Calculated properties

Q: What does GGA-PBEsol give for the band of the rock of CH3 bonded to C (the highest in wavenumber of 5 such; one mode per cell) at the reacting site after the step O-HfCl3* + tBuOH → O-HfCl2(OtBu)* + HCl (earlier: HfCl4 binds at O-H and loses Cl as HCl) on Q³ α-cristobalite SiO2(101) surface (4.9 SiOH nm⁻²) (1.6 nm² cell) (remark: not checked against measurements; the product may have lower forms; rough, from few k-points)?
A: The IR intensity per cell summed over both in-plane directions is 96 km/mol.

Q: What does r²SCAN+rVV10 give for the band of the bend of SiH bonded to three Si (2 modes per cell) at the reacting site after the step SiH3* → SiH* + H2(g) (at two bonded surface atoms (Ge-SiH3 and Ge-H)) on otherwise H-covered Si(110) (1.3 nm² cell) (remark: not checked against measurements; the product may have lower forms)?
A: The surface-normal component of the infrared intensity per cell is 0.8 km/mol.

Q: What does rev-vdW-DF2 give for the band of the rock of NH2 bonded to Si (4 modes per cell) at the reacting site before the step N-H* + Hf(MeCp)2Me(OMe) → N-Hf(MeCp)2(OMe)* + CH4 on β-Si3N4(0001) covered with NH2 (6.0 nm⁻²) and NH (6.0 nm⁻²) (1.5 nm² cell) (remark: not checked against measurements)?
A: The surface-normal component of the infrared intensity per cell is 6.7 km/mol.